Relaxed structures from a DFT study of Co substituting for Al at the coincidence interface of RuAl(110) with O-terminated α-quartz SiO2(0001)

They can include metastable forms and reference structures, such as a clean host or a free molecule. Learned potentials proposed many of the starting structures, and made any amorphous part.

A periodic cell (Al65CoO72Ru66Si30, net moment 2.8 μB), relaxed in r2SCAN with the first 38 atoms held:
234
Lattice="0 8.4365 0 -14.9137 0 0 -0.4803 -0.4658 24.4985" pbc="T T T"
Si -7.204 1.386 21.048
Si -12.244 1.448 21.085
Si -4.684 5.603 21.059
Si -9.737 5.685 21.062
Si -2.287 1.564 21.209
Si -14.626 5.866 21.15
O -5.94 1.934 21.897
O -3.353 5.96 21.913
O -13.342 0.714 22.037
O -10.944 1.733 22.004
O -10.786 4.905 22.041
O -5.75 5.009 22.131
O -13.321 6.007 22.081
O -8.534 6.11 22.073
O -8.107 0.61 22.187
O -1.005 1.626 22.215
O -3.445 1.168 22.319
O -0.766 5.387 22.341
Al -2.356 5.418 23.339
Al -5.171 1.172 23.378
Al -14.395 1.254 23.397
Ru -10.044 3.383 23.498
Ru -6.549 3.363 23.513
Al -11.093 0.989 23.643
Al -8.234 5.227 23.639
Al -11.251 5.661 23.627
Ru -9.485 7.542 23.556
Ru -12.856 7.611 23.581
Ru -3.693 7.573 23.608
Al -8.305 1.555 23.715
Ru -0.801 3.388 23.709
Al -14.129 5.356 23.68
Ru -6.838 7.683 23.672
Al -2.236 1.227 23.808
Ru -3.743 3.349 23.796
Al -5.337 5.646 23.759
Ru -0.823 7.485 23.801
Ru -12.723 3.238 23.884
Ru -6.243 1.714 1.102
Ru -12.248 1.819 1.054
Ru -3.242 5.907 1.109
Ru -9.247 5.957 1.141
Ru -0.345 6.008 1.146
Ru -9.263 1.724 1.183
Ru -0.248 1.698 1.197
Ru -3.343 1.762 1.181
Al -7.77 3.841 1.165
Al -4.849 3.868 1.247
Ru -12.218 5.904 1.167
Ru -6.304 5.964 1.179
Al -10.742 8.047 1.157
Al -4.761 8.051 1.2
Al -1.74 3.817 1.296
Al -13.836 3.888 1.335
Al -10.624 3.866 1.32
Al -13.648 8.057 1.257
Al -7.782 8.065 1.26
Al -1.866 8.104 1.275
Al -13.691 1.726 3.324
Al -10.759 1.739 3.318
Al -7.738 1.715 3.29
Al -4.821 1.742 3.305
Al -1.793 1.723 3.296
Ru -12.232 3.841 3.338
Ru -3.294 3.832 3.309
Ru -6.298 3.855 3.292
Al -10.724 5.937 3.32
Al -4.754 5.943 3.269
Al -13.729 5.952 3.319
Al -7.795 5.965 3.31
Al -1.804 5.955 3.311
Ru -12.207 8.049 3.306
Ru -6.264 8.05 3.321
Ru -9.269 8.065 3.311
Ru -3.312 8.065 3.309
Ru -0.294 8.055 3.299
Ru -9.22 3.824 3.351
Ru -0.311 3.836 3.381
Ru -6.275 1.734 5.43
Ru -3.299 1.733 5.391
Ru -0.288 1.73 5.421
Al -10.778 3.828 5.43
Al -7.72 3.842 5.433
Al -4.792 3.846 5.385
Al -1.829 3.838 5.436
Ru -0.316 5.943 5.433
Ru -6.262 5.957 5.392
Ru -3.283 5.958 5.406
Al -13.753 8.044 5.393
Al -10.707 8.054 5.421
Al -7.791 8.059 5.42
Al -4.773 8.066 5.428
Al -1.785 8.067 5.38
Ru -12.24 1.695 5.474
Ru -9.25 1.746 5.457
Al -13.681 3.839 5.459
Ru -9.257 5.921 5.467
Ru -12.225 5.959 5.47
Al -1.813 1.749 7.447
Al -10.777 1.717 7.537
Al -7.749 1.702 7.537
Al -4.743 1.738 7.533
Ru -0.31 3.831 7.514
Ru -3.355 3.857 7.509
Al -13.767 5.908 7.51
Al -7.72 5.979 7.473
Al -4.763 5.979 7.463
Ru -6.276 8.082 7.513
Ru -3.214 8.066 7.494
Al -13.732 1.751 7.57
Ru -9.217 3.829 7.59
Ru -6.29 3.831 7.588
Al -10.74 5.93 7.563
Al -1.8 5.952 7.565
Ru -12.278 8.035 7.557
Ru -0.275 8.057 7.571
Ru -12.165 3.821 7.7
Ru -9.327 8.046 7.658
Al -4.705 8.198 9.428
Al -1.858 3.966 9.454
Ru -9.302 1.644 9.624
Al -13.943 3.791 9.629
Ru -9.148 6.036 9.64
Ru -6.215 5.95 9.595
Ru -0.418 1.699 9.674
Ru -6.223 1.79 9.72
Al -4.744 3.829 9.693
Ru -7.834 3.887 9.685
Ru -12.338 5.807 9.669
Ru -13.632 8.011 9.681
Ru -11.034 8.028 9.749
Al -1.787 7.982 9.671
Al -7.557 8.089 9.681
Ru -3.125 1.777 9.756
Ru -10.423 3.874 9.834
Ru -0.279 5.938 9.789
Ru -3.399 6.017 9.763
Ru -12.284 1.779 9.871
Al -7.801 1.819 11.539
Ru -12.211 3.62 11.479
Co -10.744 5.792 11.548
Ru -9.31 7.927 11.452
Al -4.884 6.73 11.605
Al -4.662 1.572 11.706
Al -1.453 2.61 11.736
Al -1.965 5.664 11.724
Al -14.075 1.088 11.769
Al -7.609 5.95 11.754
Al -10.487 1.852 11.982
Al -13.514 6.308 11.974
O -4.645 -0.029 12.652
O -2.253 3.992 12.661
O -7.637 4.606 12.849
O -14.472 8.026 12.807
O -8.908 2.409 12.893
O -13.508 4.638 12.862
O -11.983 6.677 12.926
O -6.293 6.713 12.869
O -14.899 2.384 12.956
O -10.44 0.394 13.062
O -4.527 2.665 13.061
O -1.804 6.653 13.136
Si -3.467 3.618 13.752
Si -8.409 3.656 13.833
Si -0.822 7.68 13.836
Si -5.716 7.915 13.806
Si -14.05 3.488 13.873
Si -11.242 7.713 13.918
O -1.678 0.537 14.339
O -6.803 0.564 14.295
O -4.181 4.957 14.312
O -9.659 4.385 14.568
O -12.916 2.672 14.72
O -12.334 0.089 14.795
O -14.973 4.317 14.908
O -10.21 6.945 14.914
O -2.725 2.881 14.984
O -7.437 3.025 14.973
O -15.048 7.004 15.136
O -4.978 7.31 15.103
Si -12.333 1.46 15.644
Si -2.109 1.515 15.563
Si -7.076 1.575 15.566
Si -9.677 5.606 15.641
Si -4.483 5.856 15.626
Si -14.661 5.612 15.832
O -10.827 1.763 16.158
O -13.097 5.673 16.216
O -8.176 5.831 16.21
O -5.718 1.686 16.42
O -0.788 1.883 16.401
O -3.104 6.042 16.438
O -8.3 1.031 16.472
O -3.196 0.863 16.568
O -5.629 5.221 16.58
O -13.252 1.204 16.945
O -10.629 5.19 16.88
Si -9.701 1.316 17.245
O -0.61 5.434 17.174
Si -7.065 5.411 17.319
Si -4.556 1.141 17.397
Si -12.108 5.43 17.47
Si -14.721 1.385 17.569
Si -2.145 5.546 17.632
O -10.116 -0.05 18.019
O -4.99 -0.249 18.078
O -7.467 4.043 18.087
O -2.602 4.089 18.124
O -0.363 -0.002 18.18
O -9.557 2.511 18.321
O -12.603 4.124 18.281
O -6.992 6.582 18.433
O -12.107 6.711 18.455
O -4.339 2.219 18.587
O -14.66 2.496 18.737
O -2.191 6.614 18.845
Si -8.565 3.482 19.151
Si -6.027 7.631 19.184
Si -11.096 7.767 19.156
Si -3.54 3.44 19.253
Si -13.637 3.562 19.385
Si -1.226 7.787 19.378
O -6.89 0.396 19.812
O -11.959 0.534 19.789
O -4.532 4.554 19.837
O -9.345 4.719 19.822
O -14.523 4.759 19.999
O -2.173 0.452 20.067
O -7.912 2.661 20.366
O -10.299 7.033 20.352
O -5.217 6.969 20.397
O -2.614 2.96 20.498
O -15.123 7.244 20.504
O -12.827 2.869 20.584

A periodic cell (Al65CoO72Ru66Si30, net moment 5.3 μB), relaxed in r2SCAN with the first 38 atoms held:
234
Lattice="0 8.4365 0 -14.9137 0 0 -0.4803 -0.4658 24.4985" pbc="T T T"
Si -7.204 1.386 21.048
Si -12.244 1.448 21.085
Si -4.684 5.603 21.059
Si -9.737 5.685 21.062
Si -2.287 1.564 21.209
Si -14.626 5.866 21.15
O -5.94 1.934 21.897
O -3.353 5.96 21.913
O -13.342 0.714 22.037
O -10.944 1.733 22.004
O -10.786 4.905 22.041
O -5.75 5.009 22.131
O -13.321 6.007 22.081
O -8.534 6.11 22.073
O -8.107 0.61 22.187
O -1.005 1.626 22.215
O -3.445 1.168 22.319
O -0.766 5.387 22.341
Al -2.356 5.418 23.339
Al -5.171 1.172 23.378
Al -14.395 1.254 23.397
Ru -10.044 3.383 23.498
Ru -6.549 3.363 23.513
Al -11.093 0.989 23.643
Al -8.234 5.227 23.639
Al -11.251 5.661 23.627
Ru -9.485 7.542 23.556
Ru -12.856 7.611 23.581
Ru -3.693 7.573 23.608
Al -8.305 1.555 23.715
Ru -0.801 3.388 23.709
Al -14.129 5.356 23.68
Ru -6.838 7.683 23.672
Al -2.236 1.227 23.808
Ru -3.743 3.349 23.796
Al -5.337 5.646 23.759
Ru -0.823 7.485 23.801
Ru -12.723 3.238 23.884
Ru -6.242 1.715 1.102
Ru -12.247 1.818 1.053
Ru -3.24 5.908 1.111
Ru -9.245 5.956 1.141
Ru -0.346 6.007 1.145
Ru -9.261 1.724 1.182
Ru -0.248 1.699 1.197
Ru -3.339 1.759 1.184
Al -7.766 3.841 1.165
Al -4.846 3.867 1.247
Ru -12.218 5.903 1.166
Ru -6.302 5.964 1.18
Al -10.741 8.047 1.157
Al -4.759 8.052 1.202
Al -1.742 3.816 1.296
Al -13.835 3.887 1.335
Al -10.622 3.865 1.319
Al -13.649 8.057 1.258
Al -7.779 8.064 1.259
Al -1.865 8.103 1.278
Al -13.69 1.725 3.321
Al -10.756 1.737 3.313
Al -7.734 1.715 3.288
Al -4.815 1.741 3.306
Al -1.791 1.72 3.299
Ru -12.23 3.839 3.335
Ru -3.291 3.832 3.311
Ru -6.292 3.854 3.296
Al -13.724 5.95 3.321
Al -10.724 5.936 3.318
Al -4.753 5.943 3.274
Al -7.788 5.965 3.31
Al -1.803 5.955 3.315
Ru -12.206 8.048 3.305
Ru -6.261 8.05 3.322
Ru -9.266 8.063 3.308
Ru -3.308 8.063 3.316
Ru -0.291 8.052 3.305
Ru -9.215 3.823 3.351
Ru -0.31 3.835 3.38
Ru -6.27 1.734 5.428
Ru -3.295 1.74 5.399
Ru -0.282 1.736 5.423
Al -10.776 3.83 5.428
Al -7.711 3.844 5.435
Al -4.782 3.847 5.395
Al -1.832 3.836 5.438
Ru -0.312 5.934 5.44
Ru -6.258 5.957 5.399
Ru -3.278 5.951 5.416
Al -13.752 8.042 5.396
Al -10.704 8.054 5.415
Al -7.789 8.061 5.416
Al -4.765 8.065 5.429
Al -1.78 8.065 5.386
Ru -12.236 1.694 5.466
Ru -9.246 1.749 5.452
Al -13.669 3.839 5.457
Ru -9.251 5.922 5.463
Ru -12.222 5.959 5.471
Al -1.8 1.736 7.446
Al -10.78 1.716 7.532
Al -7.741 1.709 7.531
Al -4.741 1.744 7.525
Ru -0.32 3.833 7.512
Al -13.758 5.903 7.517
Al -7.725 5.982 7.484
Al -4.757 5.977 7.47
Ru -12.274 8.031 7.549
Ru -6.276 8.083 7.505
Ru -3.215 8.07 7.501
Al -13.722 1.754 7.557
Ru -9.208 3.827 7.582
Ru -6.271 3.837 7.591
Ru -3.314 3.859 7.564
Al -10.74 5.926 7.559
Al -1.798 5.956 7.57
Ru -9.326 8.057 7.647
Ru -0.266 8.055 7.583
Ru -12.157 3.817 7.703
Al -4.711 8.197 9.426
Ru -9.299 1.659 9.607
Ru -0.402 1.713 9.637
Al -13.952 3.815 9.623
Co -1.799 3.962 9.556
Ru -9.158 6.03 9.617
Ru -6.215 5.955 9.596
Ru -6.211 1.797 9.711
Ru -3.137 1.801 9.715
Al -4.726 3.849 9.709
Ru -7.823 3.889 9.682
Ru -12.335 5.835 9.677
Ru -3.372 6.022 9.749
Ru -13.623 8.039 9.677
Ru -11.011 8.048 9.731
Al -1.793 8.026 9.684
Al -7.554 8.098 9.666
Ru -10.394 3.877 9.834
Ru -0.303 5.964 9.77
Ru -12.277 1.787 9.87
Al -7.801 1.867 11.518
Ru -12.217 3.636 11.483
Ru -9.278 7.901 11.471
Al -1.473 2.717 11.649
Al -10.815 5.938 11.626
Al -4.875 6.727 11.594
Al -4.651 1.566 11.691
Al -1.983 5.637 11.717
Al -14.119 1.116 11.758
Al -7.59 5.955 11.754
Al -13.596 6.32 11.935
Al -10.486 1.837 11.961
O -4.64 -0.033 12.642
O -2.279 4.007 12.689
O -7.62 4.582 12.819
O -14.482 8.024 12.789
O -14.931 2.407 12.925
O -8.914 2.409 12.888
O -13.558 4.668 12.854
O -11.974 6.666 12.936
O -6.282 6.705 12.874
O -10.45 0.404 13.076
O -4.537 2.657 13.05
O -1.81 6.653 13.116
Si -3.489 3.608 13.763
Si -8.403 3.658 13.82
Si -0.832 7.675 13.826
Si -5.708 7.916 13.802
Si -14.082 3.498 13.853
Si -11.249 7.737 13.94
O -1.678 0.528 14.348
O -6.797 0.564 14.291
O -4.21 4.942 14.326
O -9.648 4.417 14.541
O -12.932 2.679 14.686
O -12.365 0.097 14.793
O -14.991 4.305 14.917
O -10.233 6.959 14.941
O -2.754 2.865 14.995
O -7.443 3.027 14.97
O -15.045 6.992 15.116
O -4.972 7.313 15.102
Si -12.353 1.479 15.631
Si -2.123 1.505 15.566
Si -7.082 1.574 15.559
Si -9.681 5.612 15.644
Si -4.491 5.857 15.631
Si -14.668 5.607 15.828
O -10.843 1.769 16.145
O -13.101 5.667 16.21
O -8.184 5.84 16.217
O -5.731 1.685 16.425
O -0.811 1.888 16.411
O -3.107 6.038 16.436
O -8.317 1.033 16.455
O -3.209 0.846 16.569
O -5.637 5.233 16.591
O -13.268 1.231 16.934
O -10.635 5.171 16.87
Si -9.715 1.319 17.233
O -0.612 5.443 17.174
Si -7.074 5.415 17.327
Si -4.565 1.136 17.398
Si -12.113 5.423 17.464
Si -14.735 1.391 17.57
Si -2.148 5.548 17.632
O -10.129 -0.047 18.007
O -5.003 -0.253 18.076
O -7.476 4.041 18.084
O -2.602 4.089 18.125
O -0.361 -0.003 18.179
O -9.565 2.51 18.314
O -12.611 4.119 18.275
O -7.006 6.579 18.448
O -12.105 6.705 18.448
O -4.34 2.217 18.584
O -14.671 2.495 18.745
O -2.195 6.616 18.844
Si -8.572 3.478 19.149
Si -6.033 7.628 19.189
Si -11.099 7.765 19.151
Si -3.542 3.439 19.252
Si -13.641 3.56 19.386
Si -1.226 7.787 19.377
O -6.893 0.396 19.813
O -11.961 0.531 19.789
O -4.534 4.554 19.836
O -9.351 4.714 19.823
O -14.523 4.76 19.999
O -2.171 0.453 20.066
O -10.296 7.031 20.344
O -7.916 2.657 20.362
O -5.217 6.97 20.398
O -2.617 2.959 20.498
O -15.123 7.243 20.502
O -12.826 2.868 20.581

A periodic cell (Al65CoO72Ru66Si30, net moment 3.2 μB), relaxed in r2SCAN with the first 38 atoms held:
234
Lattice="0 8.4365 0 -14.9137 0 0 -0.4803 -0.4658 24.4985" pbc="T T T"
Si -7.204 1.386 21.048
Si -12.244 1.448 21.085
Si -4.684 5.603 21.059
Si -9.737 5.685 21.062
Si -2.287 1.564 21.209
Si -14.626 5.866 21.15
O -5.94 1.934 21.897
O -3.353 5.96 21.913
O -13.342 0.714 22.037
O -10.944 1.733 22.004
O -10.786 4.905 22.041
O -5.75 5.009 22.131
O -13.321 6.007 22.081
O -8.534 6.11 22.073
O -8.107 0.61 22.187
O -1.005 1.626 22.215
O -3.445 1.168 22.319
O -0.766 5.387 22.341
Al -2.356 5.418 23.339
Al -5.171 1.172 23.378
Al -14.395 1.254 23.397
Ru -10.044 3.383 23.498
Ru -6.549 3.363 23.513
Al -11.093 0.989 23.643
Al -8.234 5.227 23.639
Al -11.251 5.661 23.627
Ru -9.485 7.542 23.556
Ru -12.856 7.611 23.581
Ru -3.693 7.573 23.608
Al -8.305 1.555 23.715
Ru -0.801 3.388 23.709
Al -14.129 5.356 23.68
Ru -6.838 7.683 23.672
Al -2.236 1.227 23.808
Ru -3.743 3.349 23.796
Al -5.337 5.646 23.759
Ru -0.823 7.485 23.801
Ru -12.723 3.238 23.884
Ru -6.241 1.716 1.103
Ru -12.247 1.82 1.053
Ru -3.242 5.909 1.11
Ru -9.246 5.957 1.14
Ru -0.343 6.009 1.145
Ru -9.262 1.725 1.183
Ru -0.248 1.7 1.196
Ru -3.341 1.761 1.183
Al -7.767 3.842 1.167
Al -4.846 3.869 1.249
Ru -12.217 5.905 1.167
Ru -6.302 5.965 1.179
Al -10.741 8.048 1.156
Al -4.76 8.053 1.198
Al -1.74 3.819 1.297
Al -13.835 3.889 1.335
Al -10.622 3.867 1.32
Al -13.649 8.058 1.257
Al -7.78 8.066 1.258
Al -1.863 8.104 1.276
Al -13.69 1.728 3.322
Al -10.757 1.739 3.316
Al -7.736 1.715 3.289
Al -4.815 1.743 3.309
Al -1.79 1.723 3.299
Ru -12.229 3.841 3.337
Ru -3.29 3.832 3.314
Ru -6.294 3.854 3.297
Al -10.723 5.937 3.319
Al -4.751 5.94 3.271
Al -13.725 5.952 3.319
Al -7.793 5.965 3.307
Al -1.8 5.956 3.309
Ru -6.259 8.049 3.318
Ru -12.206 8.05 3.304
Ru -9.267 8.064 3.307
Ru -3.309 8.065 3.309
Ru -0.291 8.056 3.302
Ru -9.217 3.823 3.352
Ru -0.308 3.837 3.382
Ru -6.27 1.723 5.435
Ru -3.294 1.727 5.4
Ru -0.283 1.732 5.423
Al -10.776 3.83 5.431
Al -7.713 3.84 5.434
Al -4.787 3.846 5.388
Al -1.824 3.838 5.438
Ru -0.309 5.944 5.432
Ru -6.263 5.962 5.394
Ru -3.274 5.963 5.406
Al -13.752 8.044 5.397
Al -10.704 8.056 5.415
Al -7.792 8.059 5.411
Al -4.763 8.062 5.426
Al -1.78 8.067 5.384
Ru -12.239 1.696 5.469
Ru -9.247 1.747 5.454
Al -13.672 3.841 5.46
Ru -9.252 5.922 5.465
Ru -12.222 5.962 5.47
Al -1.8 1.751 7.449
Al -4.754 5.966 7.442
Al -10.778 1.718 7.534
Al -7.742 1.707 7.528
Al -4.742 1.743 7.532
Ru -0.298 3.836 7.511
Ru -3.34 3.855 7.514
Al -13.76 5.911 7.517
Al -7.725 5.983 7.479
Ru -12.275 8.037 7.548
Ru -6.256 8.081 7.52
Ru -3.23 8.071 7.527
Al -13.726 1.755 7.573
Ru -9.206 3.829 7.587
Ru -6.285 3.834 7.59
Al -10.739 5.93 7.561
Al -1.794 5.956 7.556
Ru -9.318 8.057 7.645
Ru -0.282 8.062 7.585
Ru -12.153 3.82 7.705
Al -1.837 3.968 9.452
Co -4.723 8.201 9.492
Ru -9.292 1.661 9.605
Al -13.933 3.813 9.632
Ru -9.151 6.035 9.625
Ru -6.188 5.977 9.558
Ru -0.414 1.712 9.679
Ru -6.204 1.79 9.706
Ru -3.152 1.781 9.728
Ru -7.814 3.887 9.684
Al -4.748 3.853 9.691
Ru -12.331 5.838 9.678
Ru -3.391 6.017 9.72
Ru -13.617 8.043 9.675
Ru -11 8.045 9.729
Al -1.808 8.003 9.687
Al -7.538 8.1 9.67
Ru -10.389 3.881 9.84
Ru -0.29 5.963 9.783
Ru -12.268 1.786 9.87
Al -7.796 1.876 11.513
Ru -12.208 3.637 11.499
Al -4.851 6.922 11.529
Ru -9.269 7.913 11.47
Al -10.815 5.944 11.626
Al -4.656 1.575 11.692
Al -1.459 2.614 11.728
Al -1.969 5.672 11.702
Al -7.563 5.949 11.732
Al -14.071 1.113 11.773
Al -13.602 6.306 11.939
Al -10.474 1.85 11.963
O -2.26 4.005 12.645
O -4.595 0.027 12.713
O -6.273 6.792 12.79
O -14.471 8.021 12.795
O -8.897 2.445 12.878
O -7.597 4.641 12.874
O -13.544 4.665 12.875
O -11.967 6.677 12.933
O -14.915 2.389 12.966
O -4.549 2.709 13.017
O -10.434 0.416 13.079
O -1.818 6.665 13.116
Si -3.481 3.634 13.731
Si -8.397 3.683 13.83
Si -0.828 7.68 13.824
Si -5.713 7.936 13.807
Si -14.073 3.502 13.876
Si -11.242 7.747 13.937
O -1.674 0.539 14.335
O -6.808 0.579 14.294
O -4.185 4.964 14.316
O -9.658 4.422 14.544
O -12.922 2.694 14.713
O -12.36 0.11 14.785
O -14.994 4.312 14.926
O -10.23 6.968 14.943
O -2.744 2.872 14.952
O -7.454 3.037 14.985
O -15.056 6.999 15.121
O -5.022 7.296 15.11
Si -2.127 1.517 15.549
Si -12.353 1.48 15.642
Si -7.092 1.582 15.567
Si -9.684 5.618 15.646
Si -4.499 5.852 15.63
Si -14.675 5.616 15.835
O -10.847 1.768 16.162
O -13.109 5.68 16.217
O -8.186 5.838 16.219
O -5.741 1.692 16.432
O -0.821 1.894 16.409
O -3.122 6.052 16.444
O -3.222 0.862 16.543
O -8.321 1.033 16.463
O -5.639 5.208 16.585
O -13.28 1.218 16.933
O -10.641 5.18 16.871
Si -9.717 1.316 17.244
O -0.623 5.454 17.178
Si -7.073 5.408 17.324
Si -4.568 1.141 17.394
Si -12.119 5.426 17.467
Si -14.746 1.391 17.568
Si -2.159 5.554 17.634
O -10.13 -0.054 18.012
O -4.997 -0.25 18.075
O -7.48 4.038 18.085
O -2.609 4.092 18.119
O -0.378 -0.002 18.174
O -9.568 2.505 18.326
O -12.618 4.116 18.27
O -6.995 6.576 18.44
O -12.11 6.701 18.459
O -4.336 2.215 18.584
O -14.675 2.493 18.743
O -2.205 6.614 18.853
Si -8.574 3.477 19.152
Si -6.029 7.629 19.185
Si -11.101 7.762 19.156
Si -3.542 3.439 19.252
Si -13.645 3.558 19.384
Si -1.232 7.785 19.379
O -6.891 0.395 19.812
O -11.962 0.531 19.79
O -4.534 4.552 19.838
O -9.352 4.716 19.822
O -14.524 4.758 20
O -2.175 0.451 20.069
O -10.297 7.033 20.349
O -7.915 2.659 20.365
O -5.215 6.97 20.396
O -2.613 2.959 20.494
O -15.122 7.242 20.498
O -12.827 2.866 20.578

A periodic cell (Al65CoO72Ru66Si30, net moment 3.4 μB), relaxed in r2SCAN with the first 38 atoms held:
234
Lattice="0 8.4365 0 -14.9137 0 0 -0.4803 -0.4658 24.4985" pbc="T T T"
Si -7.204 1.386 21.048
Si -12.244 1.448 21.085
Si -4.684 5.603 21.059
Si -9.737 5.685 21.062
Si -2.287 1.564 21.209
Si -14.626 5.866 21.15
O -5.94 1.934 21.897
O -3.353 5.96 21.913
O -13.342 0.714 22.037
O -10.944 1.733 22.004
O -10.786 4.905 22.041
O -5.75 5.009 22.131
O -13.321 6.007 22.081
O -8.534 6.11 22.073
O -8.107 0.61 22.187
O -1.005 1.626 22.215
O -3.445 1.168 22.319
O -0.766 5.387 22.341
Al -2.356 5.418 23.339
Al -5.171 1.172 23.378
Al -14.395 1.254 23.397
Ru -10.044 3.383 23.498
Ru -6.549 3.363 23.513
Al -11.093 0.989 23.643
Al -8.234 5.227 23.639
Al -11.251 5.661 23.627
Ru -9.485 7.542 23.556
Ru -12.856 7.611 23.581
Ru -3.693 7.573 23.608
Al -8.305 1.555 23.715
Ru -0.801 3.388 23.709
Al -14.129 5.356 23.68
Ru -6.838 7.683 23.672
Al -2.236 1.227 23.808
Ru -3.743 3.349 23.796
Al -5.337 5.646 23.759
Ru -0.823 7.485 23.801
Ru -12.723 3.238 23.884
Ru -6.243 1.716 1.103
Ru -12.248 1.821 1.053
Ru -3.242 5.908 1.109
Ru -9.246 5.958 1.141
Ru -0.345 6.01 1.146
Ru -9.262 1.725 1.183
Ru -0.248 1.701 1.197
Ru -3.342 1.763 1.181
Al -7.77 3.843 1.166
Al -4.849 3.87 1.249
Ru -12.218 5.906 1.167
Ru -6.304 5.966 1.179
Al -10.742 8.048 1.157
Al -4.761 8.053 1.199
Al -1.741 3.819 1.298
Al -13.836 3.889 1.336
Al -10.624 3.868 1.322
Al -13.649 8.059 1.257
Al -7.783 8.066 1.259
Al -1.865 8.105 1.275
Al -13.692 1.729 3.322
Al -10.76 1.742 3.315
Al -7.738 1.718 3.292
Al -4.818 1.743 3.304
Al -1.794 1.726 3.296
Ru -12.233 3.843 3.337
Ru -3.295 3.835 3.313
Ru -6.297 3.855 3.298
Al -10.726 5.938 3.316
Al -4.757 5.946 3.27
Al -13.729 5.954 3.317
Al -7.791 5.967 3.308
Al -1.804 5.957 3.311
Ru -12.206 8.051 3.306
Ru -9.27 8.066 3.313
Ru -6.265 8.052 3.318
Ru -3.309 8.067 3.306
Ru -0.293 8.058 3.3
Ru -9.218 3.826 3.357
Ru -0.311 3.839 3.382
Ru -6.27 1.733 5.431
Ru -3.298 1.739 5.391
Ru -0.289 1.734 5.422
Al -10.776 3.834 5.433
Al -7.719 3.844 5.443
Al -1.828 3.843 5.438
Al -4.797 3.852 5.392
Ru -0.314 5.948 5.434
Ru -6.264 5.965 5.399
Ru -3.284 5.961 5.405
Al -13.75 8.047 5.398
Al -10.706 8.057 5.429
Al -7.794 8.066 5.42
Al -4.767 8.068 5.418
Al -1.784 8.071 5.378
Ru -12.242 1.698 5.467
Ru -9.25 1.749 5.456
Al -13.678 3.843 5.461
Ru -9.254 5.93 5.458
Ru -12.229 5.962 5.464
Al -10.783 1.722 7.525
Al -7.743 1.72 7.525
Al -4.743 1.746 7.529
Al -1.812 1.757 7.453
Ru -0.308 3.84 7.513
Ru -3.355 3.864 7.511
Al -13.761 5.912 7.52
Al -10.746 5.93 7.533
Al -7.74 5.974 7.47
Al -4.762 5.982 7.469
Ru -6.285 8.084 7.509
Ru -3.219 8.074 7.485
Al -13.73 1.756 7.565
Ru -9.218 3.828 7.604
Ru -6.282 3.844 7.61
Al -1.803 5.959 7.561
Ru -12.269 8.038 7.56
Ru -0.278 8.063 7.572
Ru -12.16 3.819 7.703
Ru -9.308 8.064 7.713
Al -4.701 8.197 9.422
Al -1.857 3.968 9.452
Ru -9.301 1.652 9.598
Al -13.934 3.82 9.628
Ru -9.192 6.008 9.587
Ru -6.257 6.003 9.584
Ru -0.409 1.715 9.672
Ru -6.237 1.762 9.706
Al -4.765 3.847 9.702
Ru -7.827 3.882 9.71
Ru -12.31 5.839 9.667
Ru -13.643 8.031 9.678
Al -1.796 8.003 9.667
Co -7.569 8.075 9.705
Ru -3.141 1.791 9.754
Ru -3.401 6.021 9.761
Ru -0.299 5.953 9.789
Ru -11.042 8.049 9.758
Ru -12.281 1.777 9.856
Ru -10.405 3.858 9.864
Ru -9.251 7.925 11.427
Al -7.81 1.819 11.527
Ru -12.207 3.6 11.491
Al -10.798 5.942 11.617
Al -4.883 6.722 11.597
Al -4.663 1.578 11.701
Al -1.473 2.598 11.729
Al -1.968 5.666 11.725
Al -14.076 1.098 11.774
Al -7.607 5.966 11.752
Al -13.595 6.27 11.926
Al -10.49 1.826 11.972
O -4.66 -0.025 12.639
O -2.26 3.989 12.656
O -7.65 4.582 12.804
O -14.467 8.016 12.802
O -8.918 2.39 12.897
O -13.536 4.633 12.863
O -11.962 6.636 12.935
O -6.276 6.685 12.879
O -10.443 0.364 13.05
O -14.921 2.374 12.964
O -4.542 2.67 13.059
O -1.803 6.647 13.144
Si -3.472 3.616 13.749
Si -8.408 3.648 13.816
Si -0.816 7.674 13.837
Si -5.715 7.907 13.802
Si -14.072 3.481 13.873
Si -11.243 7.713 13.935
O -1.673 0.529 14.345
O -6.807 0.551 14.292
O -4.179 4.955 14.316
O -9.65 4.398 14.551
O -12.929 2.671 14.718
O -12.349 0.09 14.784
O -14.984 4.31 14.919
O -10.225 6.945 14.94
O -2.729 2.871 14.975
O -7.432 3.024 14.957
O -15.036 7 15.135
O -4.967 7.314 15.1
Si -12.345 1.461 15.641
Si -2.111 1.51 15.561
Si -7.078 1.572 15.555
Si -9.674 5.599 15.647
Si -4.477 5.859 15.626
Si -14.66 5.608 15.835
O -10.836 1.756 16.152
O -13.092 5.663 16.213
O -8.174 5.829 16.212
O -5.724 1.684 16.415
O -0.795 1.885 16.404
O -3.099 6.044 16.439
O -8.308 1.037 16.459
O -3.2 0.861 16.566
O -5.626 5.227 16.58
O -13.26 1.198 16.941
O -10.626 5.169 16.878
Si -9.705 1.318 17.239
O -0.606 5.439 17.181
Si -7.062 5.412 17.321
Si -4.56 1.141 17.394
Si -12.105 5.422 17.469
Si -14.727 1.383 17.57
Si -2.143 5.546 17.635
O -10.116 -0.047 18.017
O -4.993 -0.248 18.076
O -7.465 4.042 18.086
O -2.601 4.088 18.122
O -0.368 -0.004 18.179
O -9.558 2.515 18.313
O -12.604 4.12 18.281
O -6.993 6.581 18.436
O -12.099 6.707 18.448
O -4.343 2.221 18.581
O -14.661 2.492 18.739
O -2.194 6.611 18.849
Si -8.565 3.481 19.148
Si -6.027 7.631 19.185
Si -11.095 7.767 19.154
Si -3.542 3.44 19.251
Si -13.639 3.56 19.386
Si -1.228 7.785 19.38
O -6.89 0.396 19.812
O -11.959 0.533 19.788
O -4.532 4.555 19.836
O -9.346 4.718 19.821
O -14.524 4.759 19.999
O -2.174 0.451 20.068
O -10.298 7.032 20.349
O -7.914 2.658 20.363
O -5.215 6.97 20.397
O -2.616 2.958 20.495
O -15.122 7.244 20.503
O -12.828 2.868 20.584
